Task: estimate the evGW0@PBEsol result for ordered Sn0.5Ge0.5S0.25Te0.25Se0.5 (#6).
Answer: computed Eg 0.98 eV

Q: What does DFT-PBEsol give for InLaAgSr (#99)?
A: The computed Eg is 0.00 eV.

Task: estimate the DFT (LDA) result for ordered Rb0.5Cs0.5IS3 (#6).
Answer: computed Eg 0.96 eV

Q: What does mBJ give for Hg6S3Se2Te (#157) (constrained to the Cd6S3Se2Te lattice) (remark: doubtful: the gap is so narrow that the bands may be crossed or inverted)?
A: The computed Eg is 0.14 eV.

Q: What does hybrid DFT (HSE06) give for ScGaN2 (R-3m) (-2% uniaxial strain along [0001])?
A: The computed Eg is 2.60 eV.

Q: What does HISS give for CdPtSc (#107) (constrained to the ScPtAu lattice)?
A: The computed Eg is 0.00 eV.

Task: estimate the hybrid DFT (HSE06) result for Y2BiTe (R-3m).
Answer: computed Eg 0.00 eV

Task: estimate the DD-RSH-CAM result for monoclinic NO2 (P21/c) (at 2 GPa).
Answer: computed Eg 6.79 eV

Task: estimate the WC result for LaZrBiO6 (P312).
Answer: computed Eg 1.74 eV

Q: What does hybrid DFT (HSE06) give for ordered CoPSe0.25S0.75 (#146)?
A: The computed Eg is 1.95 eV.

Q: What does r²SCAN+rVV10 give for NiAuYGe2 (#119)?
A: The computed Eg is 0.00 eV.

Task: estimate the SCAN result for ZrTi4C5 (I4/m).
Answer: computed Eg 0.00 eV